DFT results

compound & symmetry & method & electronic density of states near the Fermi level (within about 0.4 eV) [states/eV per atom] \\
\hline
C1 Mo3 N5 Nb1 W2 & Pm & r2SCAN+SOC & 0.413 \\